Computed values

formula  symmetry  system  method  remark  result
SnSi5C6  R3  -1% uniaxial strain along [0001]  DFT (PBEsol)  -  mean electron effective mass 0.38 electron masses
Ag2InSbSe4  I-4m2, No. 119  -0.5% biaxial strain parallel to (001)  HSE06 hybrid DFT  -  computed band gap 0.00 eV
Zr2Ag2Tl3Sn  Fmmm, No. 69  -  SevenNet-0 (machine-learned potential)  -  lowest optical phonon at the zone centre (negative if imaginary) 10.91 cm⁻¹
ordered Ge0.5Si0.5O2  Cmmm, No. 65  -  DFT (PBEsol)  -  formation energy -2.28 eV per atom
titanium(IV) selenide  P6_3/mmc, No. 194  -  r2SCAN+D3(BJ)  -  formation energy -1.17 eV per atom
Lu2C2N4O  C2/c  -1% biaxial strain in the (001) plane  HLE16  -  computed band gap 4.39 eV
Au6PbBi  Pmm2, No. 25  cell parameters taken from Au6GaBi  MS0  -  density of states within about 0.2 eV of the Fermi level 0.288 states/eV per atom
MoPt2Cu  I4/mmm, No. 139  -  MACE-MPA-0 (machine-learned potential)  -  elastic constant C44 115.5 GPa; Poisson's ratio (Hill average) 0.326; longitudinal speed of sound in a polycrystal 5.037 km/s; transverse speed of sound in a polycrystal 2.558 km/s; elastic Debye temperature 350.3 K
Ta4Ni  I4/m, No. 87  -  SevenNet-0 (machine-learned potential)  doubtful: it relaxed to a cell whose proportions differ from the given one's by over 8%  formation energy -0.12 eV per atom
Ir2CoRuSi2  P3m1  -  PET-OMat-S (machine-learned potential)  -  lowest optical phonon at the zone centre (negative if imaginary) 65.42 cm⁻¹
Pd9CuSn2  P4/mmm  -2% uniaxial strain along [110]  r2SCAN meta-GGA  -  mean transverse strain 0.780 %
Hf3Zr3GaBi2  P-62m, No. 189  -  DFT (PBEsol)  -  formation energy -0.45 eV per atom